First-principles data

Li2MgSiS4 (I-4) was studied in HSE06+BSE, where its binding energy E_b of the lowest-energy direct exciton equals 0.445 eV and its real part of the complex refractive index at 589 nm with excitonic effects equals 2.256.